Simulation summary

ScN (Fm$\bar{3}$m, no. 225), at the lattice parameters of InN
functional: LDA
v$_L$ (polycrystal): 8.540 km/s
transverse sound velocity v$_t$ of the polycrystalline aggregate: 5.483 km/s
θ$_D$ from the mean sound velocity: 774.6 K
expt.: unstrained ScN (Fm-3m): Debye temperature 721 K